DFT results

hydroxylated α-quartz SiO₂(0001) (9.7 geminal silanols/nm²), etch step (*O)SiCl3 + HF(g) → *OH + SiCl3F(g) (HF breaking the last Si-O back bond; once the site has reacted with 1 HCl), supercell cross-section 1.44 nm² | HSE06-D3(BJ)//r2SCAN+rVV10 with a CCSD(T) cluster correction (remark: not checked against measurements) | reactant adsorption energy (negative if bound): -0.40 eV | overall reaction energy (isolated reactants to isolated products): -0.39 eV | ΔE_rxn from isolated reactants to adsorbed products (before desorption): -0.87 eV | desorption energy E_des of the volatile product: 0.48 eV
OH/H-terminated Si(100)-(2×1), one OH and one H per dimer, with the OH groups all on one side of the row, etch step (*Si)2(*SiH)Si(OH) + HCl(g) → (*Si)2SiCl(OH) + *SiH2 (HCl breaking the Si-Si dimer bond), 1.18 nm^2 surface supercell | rev-vdW-DF2//r2SCAN+rVV10 (remark: not checked against measurements) | adsorption energy before reaction (negative if bound): -0.51 eV | reaction energy relative to the separated reactants: -0.86 eV | reaction energy from the separated reactants to the product, at the best site found: -0.94 eV